[transition-state theory on r2SCAN+rVV10] (101)-oriented alpha-cristobalite SiO2 with a silanol number of 4.9 OH/nm2 (all single silanols), reaction O-WF5* + Me2NNH2 → O-WF4(NHNMe2)* + HF (co-reactant's ligand exchange; following O-H* + WF6 → O-WF5* + HF; the grafted W is bonded to one O of the surface), cell area 1.63 nm² (remark: this method missed its lab check on barriers): log10 of the rate constant of crossing the barrier in s⁻¹ (from the adsorbed state, 100 °C) = 0.6, log10 of the rate constant of crossing the barrier in s⁻¹ (from the adsorbed state, 200 °C) = 2.7, log10 of the rate constant of crossing the barrier in s⁻¹ (from the adsorbed state, 300 °C) = 4.0, log10 of the rate constant of crossing the barrier in s⁻¹ (from the adsorbed state, 400 °C) = 5.0
[transition-state theory on RPBE//r2SCAN+rVV10] (0001) surface of β-Si3N4 with 6.0 NH2 nm⁻² and 6.0 NH nm⁻², etch step (*N)2(*NH)SiF + HF(g) + NH3(g) → (*N)(*NH)SiF2 + *NH + NH3(g) (HF breaking the Si-N back bond (to *N), with NH3 as the proton's relay), 1.50 nm² supercell (remark: r2SCAN+rVV10 missed its lab check on barriers; a higher saddle may lie on the way; the saddle covers only a later part of the step): log10 of the rate constant of crossing the barrier in s⁻¹ (from the adsorbed state, 25 °C) = -11.4, log10 of the rate constant of crossing the barrier in s⁻¹ (from the adsorbed state, 250 °C) = -1.1, log10 of the rate constant of crossing the barrier in s⁻¹ (from the adsorbed state, 600 °C) = 4.4